{"compound": "InAl3As2Sb2", "space_group": "R3m", "system": "-3% biaxial strain in the (0001) plane", "method": "DFT (PBEsol)", "remark": "without LO-TO splitting", "highest optical phonon frequency at Γ [cm⁻¹]": 372}
{"compound": "AsF3", "space_group": "Pna2_1", "system": "at 1.5 GPa", "method": "r2SCAN0+SOC", "calculated band gap [eV]": 7.71}
{"compound": "La2Pt2IBr", "space_group": "C2/m", "method": "r2SCAN+D3(BJ)-ATM", "mean atomic volume [Å³/atom]": 31.4}
{"compound": "Zr3Au6Fe2Co", "space_group": "C2/m", "method": "WC", "near-Fermi-level density of states (DOS, window half-width ≈ 0.4 eV) [states/eV per atom]": 0.702}
{"compound": "TaCr2Mn", "space_group": "F-43m", "method": "DFT-LDA", "near-Fermi-level density of states (DOS, window half-width ≈ 0.2 eV) [states/eV per atom]": 0.682, "Fermi-surface average of v_F [10⁵ m/s]": 2.423}
{"compound": "MgZnTe2", "space_group": "R3m", "method": "DFT (PBEsol)", "mean atomic volume [Å³/atom]": 30.5}
{"compound": "FeSi-type RuGe", "system": "+1% uniaxial strain along [111]", "method": "r2SCAN meta-GGA", "energy relative to the unstrained structure [meV/atom]": 1.253, "longitudinal stress in uniaxial tension (+) or compression (−) [GPa]": 2.949}
{"compound": "Sr2CdSe3", "space_group": "Immm", "method": "MACE-MPA-0 (machine-learned potential)", "mean atomic volume [Å³/atom]": 28.9}